First-principles data

compound  space group  case  method  ∫(ρ↑ − ρ↓) dV over the atom's Voronoi cell [electrons]
Si  -  point defect Cu_Si, charge -2, spin 1/2, about Cs symmetry, nucleus: Si with 4 Si at 2.36 Å, 7.54 Å from the atom with the most spin, mean of 2 alike  PBEsol on HSE06 geometries  0.020
4H-SiC  #186  Vac_Si-Vac_C associate, 4H polytype, charge -3, spin 1/2, on the hexagonal site of C and the quasi-cubic site of Si, about Cs symmetry, nucleus: Si with 4 C at 1.87 to 1.90 Å, 6.2 Å from the atom with the most spin, mean of 2 alike  DD-PBE0 on HSE06 geometries  0.011